Calculated properties

When an H atom (neighbours Zn at 1.73 Å (which has 3 O), Ga at 1.81 Å (3 O); nearest O at 2.55 and 2.77 Å) at an O vacancy holding one H (charge 0; as H on metal; the missing O was bonded to 2 Ga and 1 Zn; nearest metals Ga at 1.6 Å, Ga at 1.9 Å, Zn at 2.3 Å, Ga at 3.0 Å and Ga at 3.3 Å) in amorphous Ga-Zn mixed oxide with a molar Ga-to-Zn ratio of 5:1 is calculated with LAK on r²SCAN geometries (remark: a learned potential made the glass; this form is never the stable one in HSE06), the s-channel spin population in the atom's projector augmented-wave sphere is 0.065 electrons.